First-principles data

DD-RSH-CAM gives Cs₄Au₂PBi (Amm2, #38) an onset of the high-absorption region (α ≥ 10/μm) of 2.071 eV, a 589 nm reflectivity of 30.67 %, a real part of the complex refractive index at 589 nm of 3.388, an imaginary part of the refractive index at 589 nm of 0.541, a real part of the complex refractive index at 193 nm of 1.083 and an imaginary part of the refractive index at 193 nm of 1.159.
DFT-r2SCAN predicts that ordered ZnS₀.₆₂₅Se₀.₂₅Te₀.₁₂₅ (P3m1, #156) has an onset of the high-absorption region (α ≥ 10/μm) of 3.534 eV, a 589 nm reflectivity of 20.75 %, a real part of the complex refractive index at 589 nm of 2.673, an imaginary part of the refractive index at 589 nm of 0.028, a real part of the complex refractive index at 193 nm of 2.398 and an imaginary part of the refractive index at 193 nm of 2.273.
AM05 gives KNbO3 (Pm-3m) an onset of the high-absorption region (α ≥ 10/μm) of 2.169 eV, a 589 nm reflectivity of 30.42 %, a real part of the complex refractive index at 589 nm of 3.430, an imaginary part of the refractive index at 589 nm of 0.304, a real part of the complex refractive index at 193 nm of 1.683 and an imaginary part of the refractive index at 193 nm of 0.707. In the lab, KNbO3 (Amm2) shows a refractive index of 2.33 (at 633 nm).
DD-RSH-CAM predicts that 2H-WSe₂ (P6₃/mmc, #194) has an onset of the high-absorption region (α ≥ 10/μm) of 2.132 eV, a 589 nm reflectivity of 38.52 %, a real part of the complex refractive index at 589 nm of 4.230, an imaginary part of the refractive index at 589 nm of 0.412, a real part of the complex refractive index at 193 nm of 2.284 and an imaginary part of the refractive index at 193 nm of 2.736. Experiment gives it a refractive index of 4.5 (at 589 nm, only one index listed).
DFT-HSE06 predicts that FeSO₄ (C2/c, #15) has an onset of the high-absorption region (α ≥ 10/μm) of 4.198 eV, a 589 nm reflectivity of 6.249 %, a real part of the complex refractive index at 589 nm of 1.667, an imaginary part of the refractive index at 589 nm of 0.000, a real part of the complex refractive index at 193 nm of 1.748 and an imaginary part of the refractive index at 193 nm of 0.000.
DD-PBE0 gives LuAsO4 (I41/amd) an onset of the high-absorption region (α ≥ 10/μm) of 7.872 eV, a 589 nm reflectivity of 7.659 %, a real part of the complex refractive index at 589 nm of 1.765, an imaginary part of the refractive index at 589 nm of 0.000, a real part of the complex refractive index at 193 nm of 1.977 and an imaginary part of the refractive index at 193 nm of 0.000.
HSE06+D3 gives MgGa₂SnO₆ (P-3m1, #164) an onset of the high-absorption region (α ≥ 10/μm) of 5.737 eV, a 589 nm reflectivity of 8.353 %, a real part of the complex refractive index at 589 nm of 1.813, an imaginary part of the refractive index at 589 nm of 0.004, a real part of the complex refractive index at 193 nm of 1.995 and an imaginary part of the refractive index at 193 nm of 0.291.
DFT-r2SCAN gives TiGeO₄ (C2/m, #12) (C2/m-ordered, unlike-pair fraction 75%) an onset of the high-absorption region (α ≥ 10/μm) of 3.659 eV, a 589 nm reflectivity of 15.56 %, a real part of the complex refractive index at 589 nm of 2.303, an imaginary part of the refractive index at 589 nm of 0.000, a real part of the complex refractive index at 193 nm of 2.368 and an imaginary part of the refractive index at 193 nm of 0.785.
DFT-PBEsol gives AgH₂OCl (Pmma, #51) (+2% isotropic strain within the (001) plane) an onset of the high-absorption region (α ≥ 10/μm) of 3.747 eV, a 589 nm reflectivity of 12.01 %, a real part of the complex refractive index at 589 nm of 2.060, an imaginary part of the refractive index at 589 nm of 0.017, a real part of the complex refractive index at 193 nm of 1.938 and an imaginary part of the refractive index at 193 nm of 0.659.
DFT-PBEsol predicts that SrGa2P2 (P63/mmc) (on the lattice of SrAl2P2) has an onset of the high-absorption region (α ≥ 10/μm) of 1.870 eV, a 589 nm reflectivity of 42.54 %, a real part of the complex refractive index at 589 nm of 4.532, an imaginary part of the refractive index at 589 nm of 0.974, a real part of the complex refractive index at 193 nm of 0.978 and an imaginary part of the refractive index at 193 nm of 2.369.
HSEsol predicts that ordered MgZr₀.₅Ti₀.₅O₃ (R3, #146) has an onset of the high-absorption region (α ≥ 10/μm) of 5.393 eV, a 589 nm reflectivity of 11.80 %, a real part of the complex refractive index at 589 nm of 2.047, an imaginary part of the refractive index at 589 nm of 0.000, a real part of the complex refractive index at 193 nm of 2.179 and an imaginary part of the refractive index at 193 nm of 0.850.
BLYP gives Mg4SSe2Te (C2) an onset of the high-absorption region (α ≥ 10/μm) of 3.688 eV, a 589 nm reflectivity of 17.57 %, a real part of the complex refractive index at 589 nm of 2.444, an imaginary part of the refractive index at 589 nm of 0.000, a real part of the complex refractive index at 193 nm of 1.941 and an imaginary part of the refractive index at 193 nm of 1.776.
HSE12 predicts that ZrSn4S4Se6 (P3m1) has an onset of the high-absorption region (α ≥ 10/μm) of 2.542 eV, a 589 nm reflectivity of 28.39 %, a real part of the complex refractive index at 589 nm of 3.280, an imaginary part of the refractive index at 589 nm of 0.054, a real part of the complex refractive index at 193 nm of 2.691 and an imaginary part of the refractive index at 193 nm of 2.288.
DFT-HSE06 predicts that AgAlO₂ (Pna2₁, #33) (uniaxially strained by +0.5% along [010]) has an onset of the high-absorption region (α ≥ 10/μm) of 4.999 eV, a 589 nm reflectivity of 9.355 %, a real part of the complex refractive index at 589 nm of 1.881, an imaginary part of the refractive index at 589 nm of 0.000, a real part of the complex refractive index at 193 nm of 2.103 and an imaginary part of the refractive index at 193 nm of 0.483.
DFT-HSE06 predicts that ZnSb₂SeSCl₂ (Cm, #8) has an onset of the high-absorption region (α ≥ 10/μm) of 2.752 eV, a 589 nm reflectivity of 29.64 %, a real part of the complex refractive index at 589 nm of 3.388, an imaginary part of the refractive index at 589 nm of 0.072, a real part of the complex refractive index at 193 nm of 1.673 and an imaginary part of the refractive index at 193 nm of 2.100.
HLE16 gives MgBeZn₂S₄ (I-42m, #121) an onset of the high-absorption region (α ≥ 10/μm) of 5.193 eV, a 589 nm reflectivity of 12.98 %, a real part of the complex refractive index at 589 nm of 2.127, an imaginary part of the refractive index at 589 nm of 0.000, a real part of the complex refractive index at 193 nm of 2.824 and an imaginary part of the refractive index at 193 nm of 0.938.
DFT-PBEsol gives YWN₃ (Pmc2₁, #26) an onset of the high-absorption region (α ≥ 10/μm) of 2.422 eV, a 589 nm reflectivity of 34.64 %, a real part of the complex refractive index at 589 nm of 3.858, a real part of the complex refractive index at 193 nm of 2.284 and an imaginary part of the refractive index at 193 nm of 1.891.
DFT-PBEsol predicts that TaCoSi (F-43m, #216) has an onset of the high-absorption region (α ≥ 10/μm) of 1.785 eV, a 589 nm reflectivity of 52.37 %, a real part of the complex refractive index at 589 nm of 6.050, an imaginary part of the refractive index at 589 nm of 1.053, a real part of the complex refractive index at 193 nm of 2.032 and an imaginary part of the refractive index at 193 nm of 3.137.
HSE06+D3 predicts that AlAsSiS (P3m1, #156) (-0.5% isotropic strain within the (0001) plane) has an onset of the high-absorption region (α ≥ 10/μm) of 3.228 eV, a 589 nm reflectivity of 22.70 %, a real part of the complex refractive index at 589 nm of 2.820, an imaginary part of the refractive index at 589 nm of 0.000, a real part of the complex refractive index at 193 nm of 2.283 and an imaginary part of the refractive index at 193 nm of 2.012.
sX-LDA gives CdAs₂ (I4₁22, #98) (-1% isotropic strain within the (110) plane) an onset of the high-absorption region (α ≥ 10/μm) of 1.892 eV, a 589 nm reflectivity of 43.74 %, a real part of the complex refractive index at 589 nm of 4.746, an imaginary part of the refractive index at 589 nm of 0.852, a real part of the complex refractive index at 193 nm of 1.281 and an imaginary part of the refractive index at 193 nm of 2.254.
DFT-r2SCAN predicts that Cs₂AgRhF₆ (Fm-3m, #225) has an onset of the high-absorption region (α ≥ 10/μm) of 2.969 eV, a 589 nm reflectivity of 10.62 %, a real part of the complex refractive index at 589 nm of 1.967, an imaginary part of the refractive index at 589 nm of 0.001, a real part of the complex refractive index at 193 nm of 2.055 and an imaginary part of the refractive index at 193 nm of 0.220.
DSH gives LiAlSe2 (Aem2) an onset of the high-absorption region (α ≥ 10/μm) of 4.988 eV, a 589 nm reflectivity of 13.74 %, a real part of the complex refractive index at 589 nm of 2.178, an imaginary part of the refractive index at 589 nm of 0.000, a real part of the complex refractive index at 193 nm of 3.079 and an imaginary part of the refractive index at 193 nm of 1.172.
LAK gives AgCNTe (Pnnm, #58) an onset of the high-absorption region (α ≥ 10/μm) of 2.994 eV, a 589 nm reflectivity of 17.55 %, a real part of the complex refractive index at 589 nm of 2.441, an imaginary part of the refractive index at 589 nm of 0.017, a real part of the complex refractive index at 193 nm of 1.698 and an imaginary part of the refractive index at 193 nm of 0.875.
TASK predicts that Ca₂AuO₂I (R-3m, #166) (+1.5% isotropic strain within the (10-10) plane) has an onset of the high-absorption region (α ≥ 10/μm) of 4.567 eV, a 589 nm reflectivity of 10.89 %, a real part of the complex refractive index at 589 nm of 1.985, an imaginary part of the refractive index at 589 nm of 0.000, a real part of the complex refractive index at 193 nm of 2.499 and an imaginary part of the refractive index at 193 nm of 0.970.